First-principles data

According to DD-PBE0, an O vacancy holding one H in amorphous In-Y oxide (In:Y = 5:1) (remark: a learned potential made the glass; not checked against measurements; some of its traps are shallow in r2SCAN, and may ionise in a larger cell) has a standard deviation over sites of the transition level (+1/-1) of 0.25 eV and a standard deviation over sites of the transition level (+1/-1, after any downhill hop at each charge) of 0.24 eV.
According to r2SCAN+rVV10, a shorted capacitor of tetragonal (P4mm) KNbO3 (001) between Rh(001) electrodes (16 cation planes thick, ending in NbO2 below and KO above, fcc Rh strained to fit the film, abrupt single-domain model, polarized toward the top interface, planes counted from the interface that the polarization points away from) (remark: not checked against measurements) has a density of states at the Fermi level in cation plane 7 of 5.4e-05 per eV per cation, a density of states at the Fermi level in cation plane 8 of 6.9e-07 per eV per cation, a density of states at the Fermi level in cation plane 9 of 4.6e-05 per eV per cation, a density of states at the Fermi level in cation plane 10 of 1.3e-06 per eV per cation, a density of states at the Fermi level in cation plane 11 of 0.00039 per eV per cation and a density of states at the Fermi level in cation plane 12 of 1.3e-05 per eV per cation.